When Ni5 Pt4 (I4/mmm) is calculated with r2SCAN+rVV10, the average volume per atom is 12.7 Å³/atom.

We ran DFT-r2SCAN on Sr2GaSnN (P21/m) and found that its average volume per atom is 25.7 Å³/atom.

We ran r2SCAN+rVV10 on N6 Ti5 Zn1 (C2/m) and found that its average volume per atom is 9.5 Å³/atom.

We ran DFT-PBEsol on N3 Ti1 Zr2 (Immm) and found that its average volume per atom is 11.0 Å³/atom.

We ran DFT-r2SCAN on Cu3AsSe3S (Cm) and found that its average volume per atom is 20.5 Å³/atom.

We ran r2SCANh on Hg3 Te4 Zn1 (I-42m) and found that its average volume per atom is 33.3 Å³/atom.

We ran r2SCAN+U on CrTaO4 (chromium tantalate) (Cmmm) and found that its average volume per atom is 10.9 Å³/atom.

When In31 P32 Ru1 (Cmm2) is calculated with r2SCAN+rVV10, the average volume per atom is 25.2 Å³/atom.

When As3 Sn1 (R-3m) is calculated with DFT-r2SCAN, the average volume per atom is 24.4 Å³/atom.

When Ca5 La1 Pd6 (Cmmm) is calculated with DFT-r2SCAN, the average volume per atom is 22.1 Å³/atom.

When Ge2 Mg1 Y2 (P4/mbm) is calculated with DFT-PBEsol, the average volume per atom is 21.8 Å³/atom.

When S2 Se2 V1 W1 (P-6m2) is calculated with DFT-r2SCAN, the average volume per atom is 20.2 Å³/atom.

We ran DFT-r2SCAN on Mo1 Zn3 (Pm-3m) and found that its average volume per atom is 14.0 Å³/atom.

We ran r2SCAN+rVV10 on S4 Sb2 Sr3 Te2 (R-3m) and found that its average volume per atom is 28.6 Å³/atom.

We ran DFT-r2SCAN on Ti1 W3 (Immm) and found that its average volume per atom is 15.8 Å³/atom.

When Li16CuFe8B7O32 (C2) is calculated with DFT-HSE06, the average volume per atom is 9.6 Å³/atom.